formula	space group	theory	remark	E_form [eV/atom]
Cu₄AlInS₆	Cm, no. 8	HSE06	-	-0.6
Ga₃Al₂PSb₄	R3m, no. 160	AM05	doubtful: it includes the strain energy of another functional's geometry	-0.1
Gd3Ag3SiGe2	P-6	HSE06	doubtful: it includes the strain energy of another functional's geometry	-0.6
In₆GaAs₂Sb₅	R3m, no. 160	r2SCAN	-	-0.2